the gas-phase dissociation BClBr → BCl + Br was studied in PBE0-D3(BJ)//ωB97X-D3(BJ) (remark: not checked against measurements), where its energy required to break the bond at T = 0 K equals 3.01 eV.
the gas-phase dissociation GaMe2(OMe) → GaMe(OMe) + CH3 was studied in CCSD(T)//ωB97X-D3(BJ) (remark: not checked against measurements), where its energy required to break the bond at T = 0 K equals 3.23 eV.